Simulation summary

compound; symmetry; system; theory; remark; result
fluorinated wurtzite ZnO(10-10), with 11.9 F per nm²; -; "surface Zn atom (bonded to 3 O and F; 2.6 Å below the surface's top heavy atom; one of 4 alike)"; PBEsol ΔSCF on r2SCAN+rVV10 geometries; "its lab check passed, but had no case like this; the surface is metastable, as it has a lower form"; Zn 2p3/2 BE shift from the substrate signal 0.05 eV
hydrogenated amorphous carbon (a-C:H) with 36% H (modelled as C96H54); -; one H2 molecule, at one cell's bottleneck, in a ring of 21 C atoms, centred 1.46 Å from the nearest atom of the undisturbed glass, closest contact H to H 1.82 Å; rev-vdW-DF2 on r2SCAN+rVV10 geometries; "the same calculation in r2SCAN+rVV10 missed its lab check on average over such films; the glass is a bond-switching model"; "activation energy for permeation, from the gas phase to the top of the easiest path through the glass 0.66 eV; overall diffusion barrier along the optimal minimum-energy path (MEP) through the glass, referenced to the lowest-energy site 0.85 eV"
Si; Fd-3m, No. 227; ordered substitutional alloy with Se occupying 1/16 of the Si sites, cell formula Si15Se, SG F-43m, charge 0; RPBE; -; average lattice parameter a referred to the host unit cell 5.526 Å
step in which adsorbed CH3CH(CH3)N and adsorbed O react to give adsorbed CH3C(CH3)N and adsorbed OH on Ni(111); -; -; rev-vdW-DF2; not checked against measurements; reaction energy for separately adsorbed reactants and products 0.15 eV
CH3C(CH2)NCCH adsorbed on Co/Si-terminated CoSi(100); -; -; r2SCAN+rVV10//rev-vdW-DF2; "the same calculation in rev-vdW-DF2 missed its lab check; the slab's lower magnetic state isn't used"; energy of formation from CH4(g), NH3(g) and H2(g) 6.12 eV
polar tetragonal (P4mm) PbTiO3(001) slab between the (001) faces of two short-circuited rhodium electrodes; -; 17 cation planes thick, ending in TiO2, fcc Rh strained to fit the film, abrupt single-domain model, planes counted from the interface that the polarization points away from; r2SCAN+rVV10; not checked against measurements; "out-of-plane polar cation–anion displacement δz in cation plane 7 0.27 Å; out-of-plane polar cation–anion displacement δz in cation plane 8 0.35 Å; out-of-plane polar cation–anion displacement δz in cation plane 9 0.27 Å; out-of-plane polar cation–anion displacement δz in cation plane 10 0.35 Å; out-of-plane polar cation–anion displacement δz in cation plane 11 0.27 Å; out-of-plane polar cation–anion displacement δz in cation plane 12 0.35 Å"
Σ5 (310)[001] symmetric tilt GB in CsCl-type NiAl with Si on Al sites; -; solute coverage 1.29 atoms/nm²; RPBE; not checked against measurements; minimum E_seg with respect to an equivalent bulk NiAl site (negative if bound) -0.25 eV
the gas-phase dissociative electron attachment e⁻ + H2O2 → HO2 + H⁻; -; parent molecule: hydrogen peroxide; ωB97M-V//ωB97X-D3(BJ); not checked against measurements; thermodynamic energy threshold E_thr at 0 K 2.82 eV
a-In–Ga–Zn–O with cation ratio In:Ga:Zn = 2:1:2; -; "In atom (bonded to 5 O; 3.33 Å from the defect) at an O vacancy holding one H (charge +1; as H on metal; the missing O was bonded to 2 Ga and 1 Zn; nearest metals Ga at 1.8 Å, Zn at 2.1 Å, Ga at 2.3 Å, Zn at 2.9 Å and In at 3.2 Å)"; HSE06 on r2SCAN geometries; "such values missed their lab check, which had only other elements; a learned potential made the glass"; ¹¹⁵In nuclear quadrupole coupling constant (C_Q) -180 MHz
4H-SiC; -; substitutional Rh impurity at the Si site (Rh_{Si}), at a hexagonal (h) Si lattice site, total spin moment 2 μB in the -1 charge state and 3 μB in the -2 charge state; r²SCAN; such energies were too low in their lab check; "vertical excitation energy from the defect level to the CBM, initial charge state -2 0.56 eV; vertical optical emission energy, defect to valence band, charge -2 before capture 2.05 eV; E_opt (vertical), hole photoionization to the valence band from charge -1 2.60 eV"
supported Mo_2 cluster on θ-TaN(0001) terminated by a complete NH layer at the next N positions; -; best structure from the search, no reaction with the substrate; GGA-PBEsol; "the same calculation in r2SCAN+rVV10 missed its lab check; rests on an intact structure that is metastable against reacting with the surface; an idealized termination"; "cluster binding energy per atom vs. separated adatoms on the surface (positive = bound) 0.23 eV; single-atom removal energy, referenced to an isolated adatom on the surface 0.47 eV; energy per atom relative to the bulk metal 3.19 eV; average binding energy per atom of the supported cluster, free-atom reference (positive = bound) 3.93 eV"
clean m-HfO2(001); -; "surface Hf atom (bonded to 6 O, and to Cl of the adsorbate; 1.2 Å below the adsorbate-free surface's top heavy atom; one of 2 alike) beside reacted BCl3 (split into BCl2 (on Hf and O) and Cl (on Hf)), surface concentration Γ = 0.95 nm⁻²"; HSE06 ΔSCF on r2SCAN+rVV10 geometries; "its lab check passed, but had no case like this; the surface is metastable, as it has a lower form; its calibration, in a metal, may not carry over; other products may be lower; less sure for a transition metal in a compound"; Hf 4f7/2 core-level binding energy (CLBE, from the surface's pre-adsorption vacuum level, aligned to one measured peak) 22.19 eV
a 6-atom Mo cluster on graphene; -; lowest flat-lying form; r2SCAN+rVV10; -; "shortest Mo-Mo internuclear distance in the cluster 2.14 Å; d_min(C_surf) 2.18 Å; Bader net charge on the supported cluster (positive = electron-deficient) 2.12 e; net Hirshfeld spin moment of the cluster 0.4 μ_B; cluster adhesion energy referenced to the unrelaxed gas-phase cluster in its supported shape (positive means bound) 2.71 eV"
otherwise H-covered Ge(110); -; reaction Si3H8(g) → SiH(SiH3)2* + H* (dissociative adsorption) at two bonded surface atoms (bare Ge and bare Ge), 1.36 nm² cell; transition-state theory on rev-vdW-DF2//r2SCAN+rVV10; r2SCAN+rVV10 missed its lab check on barriers; "log10 r (r in s⁻¹ per free site), from the gas phase at 1 Torr and 300 °C -2.8; log10 r (r in s⁻¹ per free site), from the gas phase at 1 Torr and 400 °C -2.3; log10 r (r in s⁻¹ per free site), from the gas phase at 1 Torr and 500 °C -1.9; log10(k/s⁻¹) from the adsorbed state at 300 °C 5.3; log10(k/s⁻¹) from the adsorbed state at 400 °C 6.3; log10(k/s⁻¹) from the adsorbed state at 500 °C 7.0"
amorphous Ta2O5 with 4.7 OH per nm²; -; "reaction O-H* + MoO2Cl2 → O-MoO2Cl* + HCl at a full inhibitor layer of butanethiol (bound by BuSH + OH* → C4H9S* + H2O; 3.1 per nm²), 1.27 nm² cell, gas at 10 Pa"; transition-state theory on HSE06-D3(BJ)//r2SCAN+rVV10; "not checked against measurements; one patch of a glass that a learned potential made; the slab has a lower form; with estimated vibrations"; log10(k/s⁻¹) from the adsorbed state at 400 °C 5.4
V_O near the GeO2/Ge(001) interface; -; z = 2.5 Å into a-GeO2 (z = 0 at interface 2), bonding neighbors: 2 Ge; HSE; "one site in one model; not converged with the cell's size; this method missed its lab check"; "effective correlation energy U_eff at charge state +1 0.19 eV; effective correlation energy U_eff at charge state 0 1.86 eV"